r2SCAN predicts that Ag$_2$NaSb (space group Cmcm) has a net spin moment of 0.00 μB/atom.

r2SCAN+rVV10 predicts that Rb2(NO2)(OH)·H2O (space group Pm) has a net spin moment of 0.00 μB/atom.

r2SCAN predicts that CsZnCl3 (space group Amm2) has a net spin moment of 0.00 μB/atom.

r2SCAN+rVV10 gives BrCl$_8$Cs$_3$Ge$_3$ (space group Cm) a net spin moment of 0.00 μB/atom.